Computed values

| Compound | Space group | Case | Functional | Result |
|---|---|---|---|---|
| TlIn3S3 | Pnnm | temperature: 600, bands: hse06, carriers: electrons, doping: 19 | strained cells' levels (r2SCAN, without spin-orbit coupling) | electrons' deformation potential 1.9 eV |
| RuTcSi | Pnma, orthorhombic | - | r²SCAN | density 9.34 g/cm³; energy above competing phases 66 meV/atom; cohesive energy 6.13 eV/atom; states at Fermi level 0.92 per eV per atom |
| Ir9Si5 | P-3m1, trigonal | - | isotropic Eliashberg theory in r2SCAN | superconducting temperature by isotropic Eliashberg theory 1.4 K |
| Ag2BaSiTe4 | I-42m, tetragonal | - | r²SCAN | formation energy -0.63 eV per atom |
| Li4Na2GeSbS2 | I-4m2, tetragonal | - | r2SCAN, from the optical spectrum | plasma energy of the free electrons 4.86 eV |
| CuAl2-type NiTa2 | - | - | r²SCAN | bulk modulus 232 GPa |
| RbTe2 | I4/mmm | - | r2SCAN, from the optical spectrum | plasma energy of the free electrons 6.62 eV |
| HfPtO4 | Imma, orthorhombic | - | r²SCAN | magnetic moment 0.00 μB per atom |
| InZn3Ag3 | I4mm, tetragonal | - | r²SCAN | density 8.98 g/cm³; energy above competing phases 63 meV/atom; states at Fermi level 0.25 per eV per atom |
| Al2Cd2Te5 | C2, monoclinic | - | r2SCAN+rVV10 | shear modulus 16 GPa; Young's modulus 41 GPa |
| HgMnO3 | R-3c | - | r²SCAN | formation energy -1.23 eV per atom |
| ordered ScIn0.5Al2.5 | P4/mmm, tetragonal | - | r²SCAN | formation energy -0.43 eV per atom |